{"compound": "AlN (aluminium nitride)", "system": "Hᵢ–V_N pair, defect charge -1, near-Cs geometry, strictly C1", "method": "RPBE at r2SCAN's lattice", "average H–Al bond length over 2 bonds to the defect H [angstrom]": 1.641}